Calculations on PdPtSb2 in P-3m1 with DFT-r2SCAN yield a density ρ of 10.87 g/cc, an energy relative to competing phases of 35 meV per atom, a crystal binding energy relative to isolated atoms of 4.15 eV atom⁻¹ and a total density of states (TDOS) at EF of 0.48 per eV per atom.